First-principles data

According to r2SCAN on r2SCAN+rVV10 geometries, a surface O atom (bonded to 3 Hf, and to Al of the adsorbate; 3.1 Å below the adsorbate-free surface's top heavy atom) beside intact adsorbed AlMe2Cl on a-HfO2 with F coverage of 6.7 nm⁻² (surface coverage 0.84 nm⁻²) (remark: one small patch, and a learned potential made the glass; the surface is metastable, as it has a lower form) has an O Bader charge (ground state) of -1.48 e and a final-state partial charge on O from Bader analysis, including the charge of the core hole of -0.90 e. At the r²SCAN level, Ge on Zr's site next to Nb on Zr's site in monoclinic ZrO2 (P21/c) (charge +1) shows an atoms-in-molecules (AIM) charge of one oxygen atom 1.0 Å from the defect's center of -1.27 e, an atoms-in-molecules (AIM) charge of one oxygen atom 1.7 Å from the defect's center of -1.22 e, an atoms-in-molecules (AIM) charge of one oxygen atom 2.3 Å from the defect's center of -1.32 e, an atoms-in-molecules (AIM) charge of one oxygen atom 2.5 Å from the defect's center of -1.23 e, an atoms-in-molecules (AIM) charge of one oxygen atom 2.6 Å from the defect's center of -1.33 e and an atoms-in-molecules (AIM) charge of one oxygen atom 2.9 Å from the defect's center of -1.33 e.